Calculated properties

[PBE] defect chalcopyrite zinc indium selenide, O_{i}^{×}, (001)-oriented, in-plane biaxial strain of -1%, supercell size 35 atoms: computed largest gap near E_F = 0.925 eV, computed energy gap between occupied and unoccupied states = 0.925 eV; vs experiment: undoped ZnIn2Se4 (defect chalcopyrite, I-4): band gap 1.82 eV (298 K)